DFT results

Compound  Case  Theory  Remark  ¹⁷⁷Hf isotropic hyperfine parameter a_iso [MHz]  Dipolar ¹⁷⁷Hf hyperfine coupling constant T (A∥ = a_iso + 2T) [MHz]
monoclinic HfO2  defect pair of a Ca-for-Hf substitution and a F-for-O substitution, charge 0, spin 1/2, on the O site with 3 Hf at a mean 2.08 Å, about C1 symmetry, nucleus: Hf with 7 O at 2.04 to 2.24 Å, 3.19 Å from the atom with the most spin  PBEsol on HSE06 geometries  this charge is never the stable one; the isotropic part lacks core polarization  -6.13  -0.22